Computed values

compound & symmetry & case & theory & remark & result \\
\hline
CoCaF$_5$ & C2/c & neutral F vacancy defect (site 3 of 3), 28-atom supercell & r²SCAN+rVV10 & not the ground state & net spin moment of the cell 15 μB; largest spin moment on one atom 3.141 μB \\
Ga$_3$In$_4$BP$_8$ & P2 & neutral In vacancy defect (site 2 of 4), 32-atom supercell & DFT-PBEsol & doubtful & net spin moment of the cell 0.174 μB; largest spin moment on one atom 0.025 μB \\
WN2 & Fd-3m & V substituting for W, 12.5% V & r²SCAN+D3(BJ)-ATM & doubtful & net spin moment of the cell 0.001 μB; largest spin moment on one atom 0.000 μB \\
MnBaP$_2$O$_7$ & P$\bar{1}$ & neutral P on the Mn site, 44-atom supercell & r²SCAN+rVV10 & - & net spin moment of the cell 16 μB; largest spin moment on one atom 4.375 μB \\
Ti$_2$PbBaO$_6$ & Amm2 & substitutional In on the Pb site, 1 of 4 replaced & DFT-PBEsol & doubtful: it relaxed to a cell whose proportions differ from the given one's by over 8% & net spin moment of the cell 1 μB; largest spin moment on one atom 0.249 μB \\
Zr$_2$TiCr$_2$N$_5$ & R3m & neutral Cr vacancy defect (site 1 of 2), 40-atom supercell & DFT-HSE06 & not the ground state; doubtful: the k-mesh, or the interpolation on it, may be too coarse & net spin moment of the cell 14 μB \\
TaLiNa$_2$S$_4$ & P$\bar{4}$2m & substitutional Zr on the Ta site, 1 of 4 replaced & DFT-r2SCAN & - & net spin moment of the cell 1 μB; largest spin moment on one atom 0.145 μB \\
CdBa$_2$Se$_2$F$_2$ & P$\bar{4}$m2 & substitutional S on the F site (site 1 of 2), 1 of 8 replaced & DFT-PBEsol & - & net spin moment of the cell 0.988 μB; largest spin moment on one atom 0.296 μB \\
WSSe & P$\bar{6}$m2 & substitutional Bi on the Se site, 12.5% Bi substitution & rev-vdW-DF2 & doubtful: the moment doesn't fit the electron count, so bands are partly filled on this k-mesh & net spin moment of the cell 0.744 μB; largest spin moment on one atom 0.106 μB \\
alpha-RbN3 & I4/mcm & Ba substituting for Rb, 1 in 8 & DFT-HSE06 & doubtful & net spin moment of the cell 0.250 μB; largest spin moment on one atom 0.018 μB \\
α-Sr2VO4 & I4/mmm & Mo substituting for V, 1 in 5 & HISS & - & net spin moment of the cell 6 μB; largest spin moment on one atom 1.064 μB \\
Sc$_2$LuYO$_6$ & R3 & neutral Lu vacancy defect, 40-atom supercell & r²SCAN+D3(BJ) & - & net spin moment of the cell 3 μB; largest spin moment on one atom 0.646 μB \\
post-perovskite sodium trifluorozincate & Cmcm & neutral Na vacancy defect, 30-atom supercell & AM05+U & doubtful & net spin moment of the cell 0.981 μB \\
SrTl2O2 & R-3m & Hg substituting for Tl, 1 in 14 & r²SCAN+rVV10 & - & net spin moment of the cell 1 μB; largest spin moment on one atom 0.183 μB \\
Na4UO5 & I4/m & neutral Na vacancy, 40-atom cell & DFT-PBEsol & doubtful: the moment doesn't fit the electron count, so bands are partly filled on this k-mesh & net spin moment of the cell 0.526 μB; largest spin moment on one atom 0.049 μB \\
VK$_3$O$_8$ & I$\bar{4}$2m & substitutional W on the vanadium site, 1 of 4 replaced & PBEsol+U & - & net spin moment of the cell 0.999 μB; largest spin moment on one atom 0.980 μB \\
karrooite (magnesium dititanate) & - & substitutional In on the Ti site, 1 of 12 replaced & DFT-PBEsol & - & net spin moment of the cell 0.997 μB; largest spin moment on one atom 0.311 μB \\
LiHZnCO$_4$ & Pmn2$_1$ & substitutional P on the O site (site 3 of 4), 1 of 16 replaced & DFT (LDA) & - & net spin moment of the cell 1 μB; largest spin moment on one atom 0.684 μB \\
half-Heusler PtTiGe & - & substitutional Lu on the Pt site, 12.5% Lu substitution & BLYP & - & net spin moment of the cell 3 μB \\
ordered Mg$_{0.5}$Zn$_{0.5}$S & Pmn2$_1$ & substitutional Al on the Zn site, 1 of 16 replaced & DFT-PBEsol & doubtful & net spin moment of the cell 0.249 μB; largest spin moment on one atom 0.020 μB \\
Mo$_2$FeCsO$_8$ & P$\bar{3}$ & neutral Fe on the Mo site, 36-atom supercell & AM05 & not the ground state & net spin moment of the cell 16.98 μB; largest spin moment on one atom 3.906 μB \\
MnTl$_2$GeCl$_6$ & R$\bar{3}$ & neutral Ge on the Tl site, 30-atom supercell & DFT-PBEsol & not the ground state & net spin moment of the cell 16 μB; largest spin moment on one atom 4.354 μB \\
MnLi$_2$Br$_5$ & Cm & substitutional Ti on the Mn site, 1 of 4 replaced & DFT-r2SCAN & doubtful: the moment doesn't fit the electron count, so bands are partly filled on this k-mesh & net spin moment of the cell 4.333 μB; largest spin moment on one atom 4.135 μB \\
tetragonal SrTiO3 & I4/mcm & Zn substituting for Ti, 1 in 8 & DD-PBE0 & doubtful & net spin moment of the cell 0.500 μB; largest spin moment on one atom 0.040 μB \\